Li₂ThGeSe₃S (space group Pm, #6) by hybrid DFT (HSE06) => D_calc 5.318 g cm⁻³, mean nearest-neighbour distance 2.695 angstrom, length of lattice vector a 6.733 angstrom, b-axis lattice constant 4.102 angstrom, unit cell dimension c 7.046 angstrom, interaxial angle β in the conventional cell 109.5 °
CsKPdCl4 (space group Pmmm) by DFT (r2SCAN) => total (electronic + ionic) dielectric constant 4.7
Ti₂Zr₄B₃C (space group C2, #5), at the lattice parameters of Hf₂Zr₄B₃C by hybrid DFT (HSE06) => N(E) within ~0.2 eV of EF 0.363 states/eV per atom
TiWAu (space group P-3m1, #164) by DFT (PBEsol) => E_form -0.10 eV atom⁻¹